Computed values

| compound | space group | functional | computed band gap [eV] |
|---|---|---|---|
| C₆H₁₂F₆O₈S₄Sr | C2/c, No. 15 | HSE06 hybrid DFT | 6.9 |
| VCr₂Na₂Te₆ | C2/m, No. 12 | HSE06 hybrid DFT | 0.0 |
| BaTl₂Se₂ | R3̄m, No. 166 | HSE06 hybrid DFT | 2.0 |
| Pd₂Fe₂Zr₂HfAs₄ | Pm, No. 6 | HSE06 hybrid DFT | 0.0 |